Computed values

AM05 gives cubanite (CuFe2S3) (remark: it relaxed far from the starting structure) an elastic modulus C33 of 117 GPa, an elastic modulus C44 of 33.6 GPa and an elastic modulus C66 of 29.1 GPa.